Simulation summary

crystal & space group & system & theory & remark & defect formation energy [eV] \\
\hline
ordered Sc$_{0.5}$In$_{0.5}$N & P$\bar{1}$, no. 2 & neutral Sc vacancy (site 2 of 2), pure-element reservoirs, 24-atom supercell & PET-OMat-S (machine-learned potential) & - & 8.68 \\
LuSiTi & P4/nmm, no. 129 & neutral O interstitial defect, pure-element reservoirs, 24-atom supercell & r²SCAN+D3(BJ) & doubtful: it includes the strain energy of another functional's geometry & -4.97 \\
Al$_{12}$NbTa$_{2}$W & Pmmm, no. 47 & neutral W antisite on the Ta site, pure-element reservoirs, 32-atom supercell & MACE-MPA-0 (machine-learned potential) & - & 0.66 \\
6H-ZnS & P63mc & neutral Zn interstitial, 36-atom cell, S-rich & MACE-MPA-0 (machine-learned potential) & - & 4.07 \\